Simulation summary

crystal  symmetry  functional  remark  ScGa–ScAl mixing energy (Cmcm endmembers as reference) [meV atom⁻¹]
ordered ScAl0.5Ga0.5  Amm2, orthorhombic  SG4  doubtful: the cell and its end members may not have kept one structure  5.639